Computed values

Task: estimate the r2SCAN+rVV10 result for Sr2Pd3Bi4 (Fmmm).
Answer: volume per atom 27 A^3/atom

Task: estimate the r2SCAN+U result for Sr2Ca6Mn8O23 (Pmm2).
Answer: volume per atom 11 A^3/atom

Q: What does r2SCAN+U+rVV10 give for KFe2I8 (C2/m)?
A: The volume per atom is 46 A^3/atom.

Task: estimate the r2SCAN+rVV10 result for C30H18N6O4S12 (P-1).
Answer: volume per atom 12 A^3/atom